With HSE06 with r2SCAN's spin-orbit shift, we obtain for 1L-SnO/1L-MoO3 (remark: unreliable, as it has next to no gap) a calculated band gap of MoO3 of 3.04 eV and a calculated band gap of SnO of 3.96 eV. Calculations on MgBr2 on WTeSe with HSE06 with r2SCAN's spin-orbit shift yield a calculated band gap of WTeSe of 1.49 eV and a calculated band gap of MgBr2 of 5.90 eV. Calculations on SnSb2Te4 on ZrS3 with HSE06 with r2SCAN's spin-orbit shift yield a calculated band gap of ZrS3 of 2.01 eV and a calculated band gap of SnSb2Te4 of 0.585 eV. With HSE06 with r2SCAN's spin-orbit shift, we obtain for 1L-MoTeS/1L-WSeTe (remark: unreliable, as it has next to no gap) a calculated band gap of WSeTe of 1.49 eV and a calculated band gap of MoTeS of 1.49 eV. Calculations on 1L-MoTeSe/1L-MoSSe with HSE06 with r2SCAN's spin-orbit shift yield a calculated band gap of MoSSe of 1.94 eV and a calculated band gap of MoTeSe of 1.59 eV. With HSE06 with r2SCAN's spin-orbit shift, we obtain for PdSe2 on InSe a calculated band gap of InSe of 2.39 eV and a calculated band gap of PdSe2 of 2.25 eV. Calculations on 1L-WS2/1L-MoSTe with HSE06 with r2SCAN's spin-orbit shift yield a calculated band gap of MoSTe of 1.49 eV and a calculated band gap of WS2 of 2.04 eV. With HSE06 with r2SCAN's spin-orbit shift, we obtain for PtSeTe on PtTeS (remark: unreliable, as it has next to no gap) a calculated band gap of PtTeS of 1.23 eV and a calculated band gap of PtSeTe of 1.13 eV. With HSE06 with r2SCAN's spin-orbit shift, we obtain for 1L-SnSe2/1L-Mo0.5W0.5Te2 (remark: unreliable, as it has next to no gap) a calculated band gap of Mo0.5W0.5Te2 of 1.29 eV and a calculated band gap of SnSe2 of 1.45 eV. Calculations on 1L-HfNI/1L-SnSe2 with HSE06 with r2SCAN's spin-orbit shift yield a calculated band gap of SnSe2 of 1.45 eV and a calculated band gap of HfNI of 1.37 eV. With HSE06 with r2SCAN's spin-orbit shift, we obtain for 1L-YOI/1L-WTeSe a calculated band gap of WTeSe of 1.49 eV and a calculated band gap of YOI of 4.44 eV. With HSE06 with r2SCAN's spin-orbit shift, we obtain for 1L-MoSi2N4/1L-MoSe2 a calculated band gap of MoSe2 of 1.79 eV and a calculated band gap of MoSi2N4 of 2.40 eV.